Computed values

DFT (r2SCAN) run on Au2Pd9Sc in P4/mmm finished: computed energy gap = 0.00 eV
hybrid DFT (HSE06) run on Cd3NaFr4F12 in Im-3m finished: computed energy gap = 0.00 eV